| crystal | space group | system | method | remark | result |
|---|---|---|---|---|---|
| Re₂SiGe | P2₁, #4 | (100) surface, d_slab = 9.6 Å | PBEsol | - | density of states within about 0.2 eV of the Fermi level 0.686 states/eV per atom |
| TiZr₂N₃ | Immm, #71 | (001) surface, d_slab = 4.7 Å | PBEsol | - | density of states within about 0.2 eV of the Fermi level 0.654 states/eV per atom |
| PdAuSn8 | C222 | (010) surface, 5.8 Å film | PBE | doubtful | density of states within about 0.2 eV of the Fermi level 0.196 states/eV per atom |
| CuNiCo | I4mm, #107 | (100) surface, d_slab = 3.7 Å | r2SCAN | - | density of states within about 0.2 eV of the Fermi level 0.993 states/eV per atom; spin polarisation near the Fermi level -67.67 %; largest spin moment on one atom 2.035 μB |
| VSeTe | P3̄m1, #164 | atomically thin sheet, 4-layer-thick film | LDA | doubtful | density of states within about 0.2 eV of the Fermi level 0.608 states/eV per atom; spin polarisation near the Fermi level -7.27 % |
| molybdenum monoarsenide | - | film with its surfaces parallel to the (001) planes, ~10 Å thick | PBE | - | density of states within about 0.2 eV of the Fermi level 0.785 states/eV per atom |
| AlZr₃ | - | film with its surfaces parallel to the (0001) planes, ~10 Å thick | PBEsol | - | density of states within about 0.2 eV of the Fermi level 1.518 states/eV per atom |
| NiPtSi₂ | Pmn2₁, #31 | (100) surface, d_slab = 5.3 Å | PBE | - | density of states within about 0.2 eV of the Fermi level 0.476 states/eV per atom |
| SnTiSe₄ | P2/m, #10 | atomically thin sheet, 4-layer-thick film | PBE+D3(BJ) | - | density of states within about 0.2 eV of the Fermi level 0.273 states/eV per atom |
| AuO2 | - | (001) film, about 7 Å thick, with Ag for the outermost Au | PBEsol | - | density of states within about 0.2 eV of the Fermi level 1.459 states/eV per atom |
| MoWGe₂Si₂ | - | film with its surfaces parallel to the (100) planes, around 8 Å in thickness, indices relative to the ordered structure's axes, outermost Ge exchanged for Hf | LDA | - | density of states within about 0.2 eV of the Fermi level 0.649 states/eV per atom |
| Bi₂AlIn | R3̄m, #166 | (112̄0) surface, d_slab = 8.5 Å | rev-vdW-DF2 | - | density of states within about 0.2 eV of the Fermi level 0.562 states/eV per atom |
| Al₂Ga | - | film with its surfaces parallel to the (001) planes, roughly 9 Å in thickness, a {111} face of the cubic parent, outermost aluminum substituted with tin | LDA | - | density of states within about 0.2 eV of the Fermi level 0.508 states/eV per atom |
| TiCo | Pm3̄m, #221 | (110) surface, d_slab = 6.2 Å | LDA | doubtful | density of states within about 0.2 eV of the Fermi level 0.760 states/eV per atom |
| CuAgO₄ | Imma, #74 | (110) surface, d_slab = 8.1 Å | PBEsol | - | density of states within about 0.2 eV of the Fermi level 0.896 states/eV per atom |
| PtRu₂ | Immm, #71 | (010) surface, d_slab = 9.6 Å | BLYP | - | density of states within about 0.2 eV of the Fermi level 1.283 states/eV per atom |
| CsCl-type iron monoaluminide | - | (110) surface, d_slab = 6.1 Å | PBE | - | density of states within about 0.2 eV of the Fermi level 1.270 states/eV per atom; spin polarisation near the Fermi level -70.36 %; largest spin moment on one atom 1.917 μB |
| ZnGe2SiTe2 | R3m | - | PBE+D3(BJ) | - | density of states within about 0.2 eV of the Fermi level 0.238 states/eV per atom |
| WC-type niobium nitride | - | (112̄0) surface, d_slab = 5.9 Å | PBEsol | - | density of states within about 0.2 eV of the Fermi level 0.620 states/eV per atom |
| SnSi | - | (100) film, about 11 Å thick, with Ge for the outermost Si | PBE | doubtful | density of states within about 0.2 eV of the Fermi level 0.385 states/eV per atom |
| WCrB₂ | Amm2, #38 | - | LDA | - | density of states within about 0.2 eV of the Fermi level 0.558 states/eV per atom; mean Fermi velocity 4.251 10⁵ m/s |
| Tc₂NbTa | Fm3̄m, #225 | - | PBE | doubtful | density of states within about 0.2 eV of the Fermi level 0.325 states/eV per atom |
| cubic dititanium carbide | - | (001) surface, d_slab = 8.6 Å | PBEsol | - | density of states within about 0.2 eV of the Fermi level 0.602 states/eV per atom |
| CuAl₂ | C2/m, #12 | (100) surface, d_slab = 15.9 Å | LDA | - | density of states within about 0.2 eV of the Fermi level 0.383 states/eV per atom |